compound, space group, system, functional, remark, result
SrO (211), "Fm-3m, cubic", "slab thickness 15.8 Å, 1×1 surface unit cell, geometry optimized, interplanar distance at the cut 1.05 Å, mixed Sr/O termination on both faces, Sr at depth 1.51 Å from the uppermost atom", r²SCAN, may depend on the slab's thickness, outward displacement from the ideal bulk position 0.01 Å; magnitude of the lateral shift from the unrelaxed bulk position 0.10 Å; Bader charge 1.55 e; minimum Sr-O distance 2.464 Å
AlSb (110), "F-43m, cubic", "slab thickness 19.7 Å, 1×1 surface unit cell, geometry optimized, interplanar distance at the cut 2.18 Å, mixed Al/Sb termination on both faces, Sb at depth 2.46 Å from the uppermost atom", r²SCAN, -, outward displacement from the ideal bulk position -0.03 Å; magnitude of the lateral shift from the unrelaxed bulk position 0.03 Å; Bader charge -1.74 e; minimum Sb-Al distance 2.637 Å